DFT results

NaHS (I4/m), +2.4% (001) biaxial strain, out-of-plane dimension fixed
functional: HSE06
calculated E_gap: 3.8 eV